According to r2SCAN, L21 ZrCo2Al has an average DOS within approximately ±0.4 eV of the Fermi level of 0.419 states/eV per atom, a spin polarisation in the vicinity of the Fermi level of 58.61 % and a max. atomic spin moment ms of 0.801 μ_B. At the r2SCAN level, ordered Hf0.25Zr0.5Ti0.25N [C2] shows an average DOS within approximately ±0.4 eV of the Fermi level of 0.353 states/eV per atom and a relative energy E_rel (reference: Pmmm ordering) of -6.847 meV/atom. At the r2SCAN level, MnPd8 [I4/mmm] (spins ferromagnetic) shows an average DOS within approximately ±0.4 eV of the Fermi level of 0.980 states/eV per atom, a spin polarisation in the vicinity of the Fermi level of -14.79 % and a max. atomic spin moment ms of 4.264 μ_B. According to r2SCAN, MoGa2 [P6222] (-0.75% biaxial strain in the (0001) plane) has an average DOS within approximately ±0.4 eV of the Fermi level of 0.383 states/eV per atom, an E(ε) − E(0) of 2.431 meV/atom and a mean in-plane stress σ∥ (positive = tensile) of -2.670 GPa.